Computed values

monoclinic Sb2AsS2(20-1)/cubic ZnSe(110) | r2SCAN+rVV10 with HSE06 band edges | VBO (Sb2AsS2 relative to ZnSe): 1.82 eV | CBO (Sb2AsS2 relative to ZnSe): 0.08 eV
CuGa2 on In2AsP(110) | r2SCAN with HSE06 band edges (remark: this method failed its lab check) | n-type barrier height: 0.03 eV | p-type barrier height: 0.72 eV
Cd deposited on Ga2AsP(110) | r2SCAN meta-GGA | interfacial energy per unit area (γ_int): 0.72 J/m2
TaY on amorphous ZrO2 | r2SCAN meta-GGA (remark: a learned potential made the glass) | vacuum WF of the gate electrode with the dielectric removed: 3.065 eV | unrelaxed W_sep: 4.172 J/m2
F-43m YNiBi(110) on P-3m1 MgCl2(0001) | r2SCAN+rVV10 | work of separation W_sep: 0.23 J/m2 | shortest interfacial contact distance: 3.24 Å | interface dipole (ID): 0.68 eV
monoclinic HfZrO4(10-2) [ferroelectric hafnia (210)] covered by α-CdP2(110) | r2SCAN+rVV10 | work of separation W_sep: 1.06 J/m2 | shortest interfacial contact distance: 2.21 Å | interface dipole (ID): 0.56 eV
hexagonal CaP(10-10) covered by rhombohedral Sb2Te3(0001) | r2SCAN+rVV10 | work of separation W_sep: 0.71 J/m2 | shortest interfacial contact distance: 3.06 Å | interface dipole (ID): 1.30 eV
ErH2 deposited on diamond(001) | r2SCAN with HSE06 band edges (remark: this method failed its lab check; 4f levels left out) | n-type barrier height: 4.64 eV | p-type barrier height: 0.66 eV
chalcopyrite AgGaTe2(110)/cubic GaSb(110) | HSE06 hybrid DFT (remark: not checked against measurements) | VBO (AgGaTe2 relative to GaSb): -0.53 eV | CBO (AgGaTe2 relative to GaSb): -0.11 eV
CdS0.25Te0.75/Cd0.875Mg0.125Se0.375Te0.625 on CdS0.25Te0.75(001) | HSE06 + SOC | CBO (Cd0.875Mg0.125Se0.375Te0.625 relative to CdS0.25Te0.75): 0.054 eV | VBO (CdS0.25Te0.75 relative to Cd0.875Mg0.125Se0.375Te0.625): 0.118 eV | calculated E_g(CdS0.25Te0.75): 1.156 eV | calculated E_g(Cd0.875Mg0.125Se0.375Te0.625): 1.329 eV
hexagonal MoS2(0001)/hexagonal WSe2(0001) | r2SCAN+rVV10 with HSE06 band edges | VBO (MoS2 relative to WSe2): -0.58 eV | CBO (MoS2 relative to WSe2): -0.55 eV; vs experimental value: the interface of WSe2 with MoS2: valence band offset 0.83 eV (WSe2's edge is the higher, monolayer heterobilayer with finite twist angle, at K, micro-XPS with STM/STS), conduction band offset 0.76 eV (in size, atomically thin van der Waals heterostructure, micro-beam XPS and STM/STS)
LaScO3/Sr0.5Pb0.5SnO3 on Sr0.5Pb0.5SnO3(001) | a dielectric-dependent hybrid + SOC (remark: this method failed a lab check: barrier for electrons) | CBO (Sr0.5Pb0.5SnO3 relative to LaScO3): -2.440 eV
VRh deposited on CdZnTe2(110) | r2SCAN with HSE06 band edges (remark: this method failed its lab check) | n-type barrier height: 0.38 eV | p-type barrier height: 1.09 eV
I4/mmm RbAgO(100) on P-4m2 AlInP2(100) [zincblende (110)] | r2SCAN+rVV10 with HSE06 band edges | VBO (RbAgO relative to AlInP2): -0.67 eV | CBO (RbAgO relative to AlInP2): 0.02 eV
hexagonal Nb2GaC(0001) covered by cubic RuAl(111) | r2SCAN+rVV10 | work of separation W_sep: 5.25 J/m2 | shortest interfacial contact distance: 2.30 Å | contact potential difference Φ(RuAl) − Φ(Nb2GaC): -0.40 eV
trigonal SrZn2As2(0001) covered by cubic PbSe(111) | r2SCAN+rVV10 | work of separation W_sep: 0.56 J/m2 | shortest interfacial contact distance: 2.59 Å | interface dipole (ID): -0.46 eV
foordite SnNb2O6(100) covered by orthorhombic InGaN2(010) [wurtzite (10-10)] | r2SCAN+rVV10 | work of separation W_sep: 1.00 J/m2 | shortest interfacial contact distance: 2.16 Å | interface dipole (ID): 0.43 eV
c-BN(110) covered by cubic CdTe(110) | r2SCAN+rVV10 | work of separation W_sep: 0.26 J/m2 | shortest interfacial contact distance: 3.23 Å | interface dipole (ID): -0.21 eV
a-Al0.9Y0.1O0.91N0.39 gate dielectric on 4H-SiC | dielectric-dependent PBE0 (remark: a learned potential made the glass) | calculated E_g of the dielectric: 5.250 eV
hexagonal WSe2(0001) covered by hexagonal Ti(0001) | r2SCAN+rVV10 (remark: this method failed a lab check: work of separation) | work of separation W_sep: 1.47 J/m2
Zn0.375Cd0.625S/Si0.0625Ge0.9375 on Ge(110) | HSE06 + SOC | VBO (Zn0.375Cd0.625S relative to Si0.0625Ge0.9375): -1.956 eV | calculated E_g(Zn0.375Cd0.625S): 2.442 eV | calculated E_g(Si0.0625Ge0.9375): 0.740 eV
tetragonal AlGaAs2(112) [zincblende (110)] covered by chalcopyrite MgGeAs2(110), fit 2 | r2SCAN+rVV10 | ideal work of separation: 1.64 J/m2 | shortest interfacial contact distance: 2.41 Å | interfacial dipole step Δ_dip: -0.25 eV
CrNb on amorphous HfSiO4 | r2SCAN meta-GGA (remark: a learned potential made the glass) | vacuum WF of the gate electrode with the dielectric removed: 3.737 eV | unrelaxed W_sep: 2.112 J/m2
P4/nmm Bi2OS2(001) on F-43m ZnS(110) | r2SCAN+rVV10 | work of separation W_sep: 0.29 J/m2 | shortest interfacial contact distance: 2.53 Å | interface dipole (ID): -0.39 eV